Calculated properties

formula & space group & functional & remark & result \\
\hline
CuIn2Al2F15(11-1) & P-1, triclinic & HSE06, as a correction to r2SCAN+rVV10 & a learned potential puts a cut that couldn't be used 0.09 J/m² lower & ionization potential from the HSE06 hybrid functional 12.21 eV; depth of the HSE06 conduction band edge below the vacuum level at the most stable surface 8.51 eV \\
AgCuAl2Se4 & I-42m, tetragonal & r²SCAN & - & B_0 66 GPa \\